With ωB97M-V/SMD//B3LYP-D4, we obtain for the aqueous cleavage of the Si-N bond of Si(NH2)2(OH)-NHSiH3 (a cluster model of silicon nitride) by acetic acid (with 3 extra explicit water molecules and 1 M etchant, via an associative route) (remark: this method missed its lab check) a Gibbs energy of the seventh transition state relative to the separated reactants (Si-N breaks, 25 °C) of 11.3 kJ/mol and a Gibbs energy of the product complex relative to the separated reactants (25 °C) of -49.1 kJ/mol.
Calculations on the aqueous cleavage of the Si-N bond of Si(NH2)2(OH)-NHSiH3 (a cluster model of silicon nitride) by water (helped by H2PO4⁻) (3 further explicit waters, etchant at 1 mol/L, associative path) with LC-ωPBE-D3(BJ)/SMD//B3LYP-D4 (remark: this method missed its lab check) yield a Gibbs energy of the seventh transition state relative to the separated reactants (H transfer, 25 °C) of -10.7 kJ/mol, a Gibbs energy of the seventh intermediate relative to the separated reactants (adduct, 25 °C) of -22.9 kJ/mol, a Gibbs energy of the eighth transition state relative to the separated reactants (Si-N breaks, 25 °C) of -7.0 kJ/mol and a Gibbs energy of the product complex relative to the separated reactants (25 °C) of -64.1 kJ/mol.
With ωB97M-V/SMD//B3LYP-D4, we obtain for Si–N bond cleavage in Si(CH<sub>3</sub>)(NH<sub>2</sub>)<sub>2</sub>-NHSiH<sub>3</sub> (a cluster model of SiCN) by HF in aqueous solution (with 3 extra explicit water molecules and 1 M etchant, via an associative route) (remark: this method missed its lab check) a Gibbs energy of the seventh transition state relative to the separated reactants (Si-N breaks, 25 °C) of -4.0 kJ/mol and a Gibbs energy of the product complex relative to the separated reactants (25 °C) of -67.4 kJ/mol.
With LC-ωPBE-D3(BJ)/SMD//B3LYP-D4, we obtain for the cleavage of the Si-N bond in Si(NH<sub>2</sub>)F<sub>2</sub>-NHSiH<sub>3</sub> (a Si3N4 model cluster) by aqueous F⁻ (with 3 extra explicit water molecules and 1 M etchant, via an associative route) (remark: this method missed its lab check) a Gibbs energy of the seventh transition state relative to the separated reactants (Si-N breaks, 25 °C) of 24.0 kJ/mol and a Gibbs energy of the product complex relative to the separated reactants (25 °C) of -45.3 kJ/mol.
With PBE0-D3(BJ)/SMD//B3LYP-D4, we obtain for hydrolytic Si–N scission by the acid H<sub>3</sub>O⁺(aq) in a Si(NH<sub>2</sub>)<sub>3</sub>-NHSiH<sub>3</sub> cluster representing silicon nitride (with 3 extra explicit water molecules and 1 M etchant, via an associative route) (remark: this method missed its lab check) a Gibbs energy of the seventh transition state relative to the separated reactants (Si-N breaks, 25 °C) of -49.5 kJ/mol and a Gibbs energy of the product complex relative to the separated reactants (25 °C) of -113.7 kJ/mol.
Calculations on the aqueous cleavage of the Si-N bond of Si(NH2)3-NH2 (a cluster model of silicon nitride) by water (helped by H2PO4⁻) (3 further explicit waters, etchant at 1 mol/L, associative path) with LC-ωPBE-D3(BJ)/SMD//B3LYP-D4 (remark: this method missed its lab check) yield a Gibbs energy of the seventh transition state relative to the separated reactants (Si-N breaks, 25 °C) of -21.4 kJ/mol and a Gibbs energy of the product complex relative to the separated reactants (25 °C) of -85.3 kJ/mol.
With ωB97M-V/C-PCM//B3LYP-D4, we obtain for the cleavage of the Si-N bond in Si(NH<sub>2</sub>)F<sub>2</sub>-NH<sub>2</sub> (a Si3N4 model cluster) by aqueous F⁻ (with 3 extra explicit water molecules and 1 M etchant, via an associative route) (remark: this method missed its lab check) a Gibbs energy of the seventh transition state relative to the separated reactants (Si-N breaks, 25 °C) of 7.0 kJ/mol and a Gibbs energy of the product complex relative to the separated reactants (25 °C) of -65.9 kJ/mol.